Calculated properties

## Li2SnSe2Te [Cmc21], at 0.5 GPa
r2SCANh results
theoretical minimum vertical band gap: 2.682 eV

## CdPtPd2 [P4/mmm]
PET-OMat-S (machine-learned potential) results
remark: without LO-TO splitting
highest Γ-point phonon frequency: 191 1/cm